DFT results

Crystal	Space group	Functional	Result
Cu2CdSiS4	Pnma	r2SCAN+rVV10	G-modulus 26 GPa; E 70 GPa
GdHf7HO15	P1	r²SCAN	bulk modulus B 199 GPa
Mg8MoSn7Sb15I	P1	HSE06	computed E_gap 0.57 eV
RbW2O6F (001) surface	C2	r2SCAN+rVV10	ionization potential (IP) 7.22 eV